Compound  Space group  Theory  Result
Br6HgLi2Pb  No. 146  r²SCAN+rVV10  effective mass of electrons in the (001) plane 2.3 m0; effective electron mass in the c direction 2.2 m0
BaIn5Ni2  No. 71  r2SCAN  imaginary dielectric function ε_2 (interband only) at 0.5 eV 45; imaginary dielectric function ε_2 (interband only) at 0.75 eV 51; imaginary dielectric function ε_2 (interband only) at 1 eV 47; imaginary dielectric function ε_2 (interband only) at 1.25 eV 32; imaginary dielectric function ε_2 (interband only) at 1.5 eV 26; imaginary dielectric function ε_2 (interband only) at 2 eV 15
Ag2Al2Zn3  No. 12  r2SCAN  unscreened Drude plasma energy 7.74 eV; smallest eigenvalue of the unscreened plasma frequency tensor 5.30 eV; position of the lowest plasmon resonance 11.96 eV; plasmonic figure of merit −ε′/ε″ at 633 nm 1.2; solar absorptance α_s (opaque) 19 %; fraction of daylight transmitted by a 10-nm-thick film 18 %
CuPt2F12  P-1  r²SCAN+rVV10  shear elastic modulus 20.7 GPa; Young's modulus 52.4 GPa; Poisson ratio (ν) 0.27; ρ_calc 6.32 g/cm³; bulk modulus 36.9 GPa; universal anisotropy index (5G_V/G_R + K_V/K_R − 6) 0.35